Computed values

When h-WO$_3$ [No. 191] (shear strain of +3.38% between the [1$\bar{1}$00] and [0001] directions) is calculated with SOGGA, the E$_{strain}$ is 3.206 meV/atom and the tangential stress is 2.018 GPa. When MgZn4O5 [Immm] (+2% biaxial strain in the (001) plane, other dimensions held) is calculated with rigid-ion Morse (force field), the E$_{strain}$ is 9.539 meV/atom and the avg. in-plane stress (+ = tension) is 7.939 GPa. When Sc$_4$Pd$_2$AgIn [No. 166] (+0.5% equibiaxial strain in (11$\bar{2}$0)) is calculated with PET-OMat-S (machine-learned potential), the E$_{strain}$ is 0.331 meV/atom and the avg. in-plane stress (+ = tension) is 0.540 GPa. We ran MACE-MPA-0+D3(BJ) (machine-learned potential) on InSiS3 [P-31m] (+3% uniaxial strain along [1-100], other dimensions held) and found that its E$_{strain}$ is 6.280 meV/atom and its stress along the uniaxial loading direction (positive for tension) is 2.969 GPa. We ran MACE-MPA-0 (machine-learned potential) on Mg$_2$SnSiN$_4$ [No. 82] (uniaxially strained by +2% along [001], zero transverse strain) and found that its E$_{strain}$ is 3.047 meV/atom and its stress along the uniaxial loading direction (positive for tension) is 3.809 GPa. We ran AM05 on LaAlF$_6$ [No. 225] ([110] axis strained uniaxially by +2%) and found that its E$_{strain}$ is 1.032 meV/atom and its stress along the uniaxial loading direction (positive for tension) is 0.956 GPa. When In$_3$Ga$_4$Sb$_3$As$_4$ [No. 160] (-2% equibiaxial strain in (10$\bar{1}$0)) is calculated with PET-MAD-S 1.6 (machine-learned potential), the E$_{strain}$ is 7.804 meV/atom and the avg. in-plane stress (+ = tension) is -2.246 GPa. We ran PET-OMAD-S (machine-learned potential) on In$_6$N$_5$As [No. 157] ([11$\bar{2}$0] axis strained uniaxially by -1.6%) and found that its E$_{strain}$ is 1.780 meV/atom and its stress along the uniaxial loading direction (positive for tension) is -2.019 GPa. When UCuP$_2$ [No. 139] (+4.5% equibiaxial strain in (001)) is calculated with PET-OMat-S (machine-learned potential), the E$_{strain}$ is 34.12 meV/atom and the avg. in-plane stress (+ = tension) is 6.601 GPa. We ran r²SCAN+D3(BJ) on γ-InSe [No. 160] (uniaxially strained by +2% along [1$\bar{1}$00], zero transverse strain) and found that its E$_{strain}$ is 2.478 meV/atom and its stress along the uniaxial loading direction (positive for tension) is 1.377 GPa. We ran r2SCAN on Hg5SSeTe3 [R3m] (-1.6% equibiaxial strain in (0001)) and found that its E$_{strain}$ is 3.940 meV/atom and its avg. in-plane stress (+ = tension) is -1.205 GPa. When Zr2IrRu3 [R-3m] (+0.75% biaxial strain in the (0001) plane) is calculated with rMS-RPBEl, the E$_{strain}$ is 2.137 meV/atom and the avg. in-plane stress (+ = tension) is 2.938 GPa.